Q: What does PW6B95-D3(BJ)//ωB97X-D3(BJ) give for the gas-phase reaction Si(CH3)3(NHSi(CH3)3) + cyclo[NHSiH2NHSiH2] → Si(CH3)3(cyclo[NSiH2NHSiH2]) + Si(CH3)3(NH2) (second reactant: a molecular model of a silazane ring of two Si; surface modeled: silicon nitride) (remark: not checked against measurements; a structure keeps a stray imaginary mode)?
A: The activation enthalpy at 298 K relative to the separated reactants on the singlet surface is 138.2 kJ mol⁻¹.

Q: What does RPBE//PBE0-D3(BJ) give for the gas-phase reaction Zr(CH3O)(MeCp)2(CH3) → Zr(cyclo[C(CH2)CHCHCHCH])(MeCp)(CH3) + CH3OH (remark: the same calculation in ωB97M-V missed its lab check on main-group barriers)?
A: The ΔH‡(298 K), single step is 181.5 kJ mol⁻¹.

Q: What does PBE0-D3(BJ)//ωB97X-D3(BJ) give for the homogeneous gas reaction in which AlH(CH3)2 and BCl3 swap ligands to yield AlH(CH3)Cl and BCl2CH3 (remark: not checked against measurements)?
A: The activation enthalpy at 298 K relative to the separated reactants on the singlet surface is -2.9 kJ mol⁻¹.

Q: What does PBE0-D3(BJ) give for the gas-phase reaction SnH3(NEt2) → SnH2 + HNEt2 (remark: not checked against measurements)?
A: The one-step activation enthalpy at 298 K is 171.2 kJ mol⁻¹ and the single-step entropy of the transition state relative to the reactants at 298 K and 1 bar is -2 J/(mol K).

Task: estimate the ωB97M-V result for the gas-phase reaction Zr(NHMe)4 → ZrH(NHMe)3 + HN=CH2 (remark: not checked against measurements; the saddle lies below the separated products).
Answer: one-step activation enthalpy at 298 K 165.5 kJ mol⁻¹, one-step activation free energy at 298 K and 1 bar 173 kJ mol⁻¹, one-step activation free energy at 500 K and 1 bar 177 kJ mol⁻¹, one-step activation free energy at 700 K and 1 bar 180 kJ mol⁻¹ and single-step entropy of the transition state relative to the reactants at 298 K and 1 bar -25 J/(mol K)

Task: estimate the CCSD(T)//PBE0-D3(BJ) result for the gas-phase reaction SnCl4 + H2S → SnCl3(SH) + HCl (remark: not checked against measurements; the barrier from the reactants' complex may be much higher).
Answer: apparent enthalpy barrier of the single step at 298 K, relative to infinitely separated reactants 81.6 kJ mol⁻¹

Q: What does r2SCAN-D4//ωB97X-D3(BJ) give for the gas-phase reaction Hf(MeCp)2(CH3)2 + HOSiH2OSiH2OH → Hf(OSiH2OSiH2OH)(MeCp)(CH3)2 + MeCpH (second reactant: a molecular model of a pair of neighbouring silanols; surface modeled: silica; MeCpH: 1-methylcyclopentadiene) (remark: not checked against measurements; a proton relay through the neighboring OH wasn't searched, and can be far lower; another of the model's groups binds in the highest saddle, which may lie too low; part of the path wasn't followed, so the barrier may be higher)?
A: The activation enthalpy at 298 K relative to the separated reactants on the singlet surface is 27.6 kJ mol⁻¹.

Task: estimate the PW6B95-D3(BJ)//ωB97X-D3(BJ) result for the gas-phase reaction SiCl3(CH2CH2CH3) + SiH(NH2)3 → SiHCl2(CH2CH2CH3) + SiCl(NH2)3 (second reactant: a molecular model of a hydride on nitride; surface modeled: silicon nitride) (remark: not checked against measurements).
Answer: activation enthalpy at 298 K relative to the separated reactants on the singlet surface 113.0 kJ mol⁻¹

Q: What does r2SCAN-D4//ωB97X-D3(BJ) give for WOCl4 + SiH3N(CH3)2 → WO(N(CH3)2)Cl3 + SiH3Cl (ligand exchange, gas phase) (remark: not checked against measurements)?
A: The activation enthalpy at 298 K relative to the separated reactants on the singlet surface is 19.8 kJ mol⁻¹.

Q: What does PBE0-D3(BJ) give for the gas-phase reaction ZnI2 + H2S → ZnI(SH) + HI (remark: not checked against measurements; the saddle lies below the separated products; the barrier from the reactants' complex may be much higher)?
A: The apparent enthalpy barrier of the single step at 298 K, relative to infinitely separated reactants is 39.7 kJ mol⁻¹ and the Eyring activation entropy of one step at 298 K and 1 bar, with separated reactants as reference is -121 J/(mol K).

Task: estimate the r2SCAN-D4//ωB97X-D3(BJ) result for the gas-phase reaction Si(CH3)3(OCH3) + Si(OH)(OSiH3)3 → Si(OH)(CH3)3 + Si(OCH3)(OSiH3)3 (second reactant: a molecular model of a lone silanol; surface modeled: silica) (remark: not checked against measurements; part of the path wasn't followed, so the barrier may be higher).
Answer: activation enthalpy at 298 K relative to the separated reactants on the singlet surface 67.9 kJ mol⁻¹

Task: estimate the r2SCAN-D4//ωB97X-D3(BJ) result for the gas-phase formation of BCl2NH2 and HCl from BCl3 and NH3 by protonolysis (remark: the same calculation in ωB97M-V missed its lab check on activation energies).
Answer: activation enthalpy at 298 K relative to the separated reactants on the singlet surface 3.5 kJ mol⁻¹

Task: estimate the ωB97M(2)//PBE0-D3(BJ) result for the gas-phase reaction Rh(EtCp)(chd) + NH3 → Rh(NH2)(chd) + EtCpH (chd: 1,3-cyclohexadiene) (remark: not checked against measurements; the saddle lies below the separated products; the barrier from the reactants' complex may be much higher).
Answer: apparent enthalpy barrier of the single step at 298 K, relative to infinitely separated reactants 177.4 kJ mol⁻¹

Q: What does PW6B95-D3(BJ)//ωB97X-D3(BJ) (ωB97X-V for some structures) give for the gas-phase reaction MoOF4 + cyclo[OSiH2OSiH2OSiH2OSiH2] → MoO(OSiH2OSiH2OSiH2OSiH2F)F3 (second reactant: a molecular model of a siloxane ring of four Si; surface modeled: silica) (remark: not checked against measurements)?
A: The activation enthalpy at 298 K relative to the separated reactants on the singlet surface is 12.7 kJ mol⁻¹.

Q: What does PW6B95-D3(BJ)//ωB97X-D3(BJ) give for the gas-phase formation of Ga(C2H5)2(CH3O) and C2H6 from Ga(C2H5)3 and CH3OH by protonolysis (remark: the same calculation in ωB97M-V missed its lab check on activation energies)?
A: The activation enthalpy at 298 K relative to the separated reactants on the singlet surface is 31.3 kJ mol⁻¹.

Q: What does PBE0-D3(BJ)//ωB97X-D3(BJ) give for the gas-phase reaction MoOCl4 + HOSiH2OSiH2OH → MoO(OSiH2OSiH2OH)Cl3 + HCl (second reactant: a molecular model of a pair of neighbouring silanols; surface modeled: silica) (remark: not checked against measurements; a proton relay through the neighboring OH wasn't searched, and can be far lower)?
A: The activation enthalpy at 298 K relative to the separated reactants on the singlet surface is -4.4 kJ mol⁻¹.

Task: estimate the ωB97M-V//PBE0-D3(BJ) result for the gas-phase reaction Zn(C2H5)(hfac) → ZnH(hfac) + C2H4 (hfac: hexafluoroacetylacetonate) (remark: this method missed its lab check on main-group barriers).
Answer: ΔH‡(298 K), single step 196.0 kJ mol⁻¹

Q: What does r2SCAN-D4//PBE0-D3(BJ) give for the gas-phase reaction Be(OEt)2 → Be(OH)(OEt) + C2H4 (remark: not checked against measurements)?
A: The one-step activation enthalpy at 298 K is 252.5 kJ mol⁻¹.

Task: estimate the ωB97M-V//ωB97X-D3(BJ) result for the gas-phase ligand exchange SiHCl3 + AlI3 → SiHCl2I + AlClI2 (remark: not checked against measurements).
Answer: activation enthalpy at 298 K relative to the separated reactants on the singlet surface 55.5 kJ mol⁻¹

Q: What does PBE0-D3(BJ) give for the gas-phase reaction Y(OtBu)3 + H2O → Y(OH)(OtBu)2 + tBuOH (remark: not checked against measurements; the saddle lies below the separated products; the reactants first form a complex; the barrier from the reactants' complex may be much higher)?
A: The apparent enthalpy barrier of the single step at 298 K, relative to infinitely separated reactants is -85.2 kJ mol⁻¹ and the Eyring activation entropy of one step at 298 K and 1 bar, with separated reactants as reference is -175 J/(mol K).

Task: estimate the PBE0-D3(BJ) result for the gas-phase reaction ZnMe(nBu) → ZnHMe + C4H8 (C4H8: 1-butene) (remark: not checked against measurements).
Answer: one-step activation enthalpy at 298 K 176.9 kJ mol⁻¹ and single-step entropy of the transition state relative to the reactants at 298 K and 1 bar -17 J/(mol K)

Task: estimate the PBE0-D3(BJ)//ωB97X-D3(BJ) result for the gas-phase reaction Al(CH3CH(CH3)O)(CH3)2 + SiH(NH2)3 → AlH(CH3CH(CH3)O)(CH3) + Si(CH3)(NH2)3 (second reactant: a molecular model of a hydride on nitride; surface modeled: silicon nitride) (remark: not checked against measurements; another of the model's groups binds in the highest saddle, which may lie too low).
Answer: activation enthalpy at 298 K relative to the separated reactants on the singlet surface 27.1 kJ mol⁻¹

Q: What does PW6B95-D3(BJ)//ωB97X-D3(BJ) give for the gas-phase reaction Si(OCH3)3(CH2CH2CH3) + SiH(OSiH3)3 → SiH(OCH3)2(CH2CH2CH3) + Si(OCH3)(OSiH3)3 (second reactant: a molecular model of a hydride; surface modeled: silica) (remark: not checked against measurements)?
A: The activation enthalpy at 298 K relative to the separated reactants on the singlet surface is 69.4 kJ mol⁻¹.

Task: estimate the PBE0-D3(BJ) result for the gas-phase reaction Ta(iPr)F4 → TaHF4 + propene (remark: not checked against measurements).
Answer: one-step activation enthalpy at 298 K 138.8 kJ mol⁻¹ and single-step entropy of the transition state relative to the reactants at 298 K and 1 bar -19 J/(mol K)